monoclinic Mg<sub>3</sub>In<sub>2</sub>Se<sub>6</sub> (Cc) was studied in r2SCAN, where its D<sub>calc</sub> equals 4.17 g cm⁻³, its formation energy with respect to competing phases equals 31 meV/atom and its energy of cohesion equals 3.38 eV atom⁻¹. Mg2In2Se5 (P-3m1) was studied in r2SCAN+rVV10, where its D<sub>calc</sub> equals 4.86 g cm⁻³, its formation energy with respect to competing phases equals 11 meV/atom and its energy of cohesion equals 3.52 eV atom⁻¹. Within r2SCAN, InSiO3 (P1) (no spin) is found to have a D<sub>calc</sub> of 4.99 g cm⁻³ and an energy of cohesion of 5.40 eV atom⁻¹. MnP-type PdGe (Pnma) was studied in revTPSS, where its D<sub>calc</sub> equals 9.43 g cm⁻³ and its density of states at the Fermi level equals 0.26 per eV per atom. Within r2SCAN+rVV10, Ag2ZrTe3 (C2/m) is found to have a D<sub>calc</sub> of 6.84 g cm⁻³, a formation energy with respect to competing phases of 6 meV/atom and an energy of cohesion of 3.84 eV atom⁻¹. orthorhombic Y<sub>3</sub>TaN<sub>4</sub> (Cmmm) was studied in r2SCAN+rVV10, where its D<sub>calc</sub> equals 7.95 g cm⁻³, its formation energy with respect to competing phases equals 64 meV/atom, its energy of cohesion equals 6.87 eV atom⁻¹ and its density of states at the Fermi level equals 0.21 per eV per atom. In the lab, Ca3N2 (γ) shows a density of 2.63 g/cm³ (X-ray). Within r2SCAN+rVV10, monoclinic calcium nitride (C2/m) is found to have a D<sub>calc</sub> of 2.91 g cm⁻³, a formation energy with respect to competing phases of 30 meV/atom and an energy of cohesion of 4.22 eV atom⁻¹. La17Sn6ReO36 (P1) was studied in r2SCAN, where its D<sub>calc</sub> equals 6.05 g cm⁻³, its formation energy with respect to competing phases equals 147 meV/atom and its energy of cohesion equals 6.28 eV atom⁻¹. Within r2SCAN, GaTi6N4 (Cmcm) is found to have a D<sub>calc</sub> of 5.52 g cm⁻³, a formation energy with respect to competing phases of 32 meV/atom, an energy of cohesion of 6.14 eV atom⁻¹ and a density of states at the Fermi level of 0.47 per eV per atom. tetragonal Li<sub>24</sub>PbMn<sub>3</sub>Cl<sub>32</sub> (I4/mmm) was studied in r2SCAN+U, where its D<sub>calc</sub> equals 2.49 g cm⁻³ and its formation energy with respect to competing phases equals 20 meV/atom. orthorhombic Zr<sub>3</sub>WN<sub>6</sub> (Cmc2<sub>1</sub>) was studied in r2SCAN+rVV10, where its D<sub>calc</sub> equals 7.25 g cm⁻³, its formation energy with respect to competing phases equals -6 meV/atom and its energy of cohesion equals 6.99 eV atom⁻¹. monoclinic Tb<sub>5</sub>Ge<sub>3</sub>C (C2/m) (no spin) was studied in r2SCAN, where its D<sub>calc</sub> equals 8.21 g cm⁻³ and its density of states at the Fermi level equals 0.481 per eV per atom. monoclinic TlIn<sub>2</sub>I<sub>3</sub> (P2<sub>1</sub>/m) was studied in r2SCAN+rVV10, where its D<sub>calc</sub> equals 6.11 g cm⁻³, its formation energy with respect to competing phases equals 3 meV/atom and its energy of cohesion equals 2.59 eV atom⁻¹. Within r2SCAN, Lu2CoAl4Si2 (I4/mmm) is found to have a D<sub>calc</sub> of 6.18 g cm⁻³, a formation energy with respect to competing phases of -28 meV/atom, an energy of cohesion of 4.72 eV atom⁻¹ and a density of states at the Fermi level of 0.21 per eV per atom. Within r2SCAN, Zr30RuSn18Si5 (R-3m) is found to have a D<sub>calc</sub> of 7.38 g cm⁻³, a formation energy with respect to competing phases of 6 meV/atom, an energy of cohesion of 5.55 eV atom⁻¹ and a density of states at the Fermi level of 0.54 per eV per atom. Within r2SCAN+U, orthorhombic CuNiMnO<sub>4</sub> (Imma) is found to have a D<sub>calc</sub> of 5.63 g cm⁻³ and a formation energy with respect to competing phases of 50 meV/atom. Within r2SCAN, tetragonal MgHg<sub>2</sub>CdTe<sub>4</sub> (I-42m) is found to have a D<sub>calc</sub> of 6.22 g cm⁻³, a formation energy with respect to competing phases of 10 meV/atom and an energy of cohesion of 2.10 eV atom⁻¹. triclinic Zn<sub>16</sub>Si<sub>8</sub>O<sub>31</sub>S (P1) was studied in r2SCANh, where its D<sub>calc</sub> equals 4.65 g cm⁻³ and its formation energy with respect to competing phases equals 53 meV/atom. Within r2SCAN+rVV10, trigonal YGaI (P-3m1) is found to have a D<sub>calc</sub> of 5.51 g cm⁻³, a formation energy with respect to competing phases of -69 meV/atom, an energy of cohesion of 4.16 eV atom⁻¹ and a density of states at the Fermi level of 0.20 per eV per atom. monoclinic Cu<sub>2</sub>ZnSnTe<sub>3</sub>S (Cm) was studied in r2SCAN+rVV10, where its D<sub>calc</sub> equals 5.84 g cm⁻³, its formation energy with respect to competing phases equals 62 meV/atom and its energy of cohesion equals 3.31 eV atom⁻¹. monoclinic Er<sub>3</sub>CuGa<sub>3</sub> (C2/m) was studied in r2SCAN, where its D<sub>calc</sub> equals 8.79 g cm⁻³, its formation energy with respect to competing phases equals 15 meV/atom and its density of states at the Fermi level equals 0.45 per eV per atom. Bi6PuO12 (R-3) was studied in r2SCAN, where its D<sub>calc</sub> equals 9.16 g cm⁻³, its formation energy with respect to competing phases equals 29 meV/atom and its energy of cohesion equals 4.26 eV atom⁻¹. Within r2SCAN, rhombohedral Er<sub>3</sub>Ni<sub>7</sub>Be<sub>2</sub> (R-3m) is found to have a D<sub>calc</sub> of 9.72 g cm⁻³, a formation energy with respect to competing phases of -7 meV/atom and a density of states at the Fermi level of 0.40 per eV per atom. orthorhombic SrIr<sub>4</sub>Ge<sub>5</sub>As (I222) (no spin) was studied in r2SCAN, where its D<sub>calc</sub> equals 10.72 g cm⁻³, its energy of cohesion equals 5.19 eV atom⁻¹ and its density of states at the Fermi level equals 0.458 per eV per atom.